With PBEsol ΔSCF on r²SCAN+rVV10 geometries, we obtain for an N atom (in C2H6N; bonded to 2 C, and to Si of the surface) of reacted HfCp(NMe2)3 (split into C9H17HfN2 (on Ge) and C2H6N (on Si)) on bare Si₀.₅Ge₀.₅(100) in the p(2×2) buckled-dimer reconstruction (surface concentration Γ = 0.82 nm⁻²) (remark: not checked against measurements; one random arrangement of the alloy; other products may be lower) a core-level N 1s binding-energy shift (relative to N bonded to 2 C and Hf in gaseous HfCp(NMe2)3, a mean over 3 such atoms) of 0.07 eV.

With PBEsol ΔSCF on r²SCAN geometries, we obtain for Li on Ga's site next to interstitial F in wurtzite GaN [P63mc] (charge -1, atom: N with 1 F at 1.49 Å and 3 Ga at 1.95 to 1.99 Å, 1.5 Å from the defect) (remark: such values missed their lab check) a core-level N 1s binding-energy shift (relative to the perfect crystal) of 1.47 eV.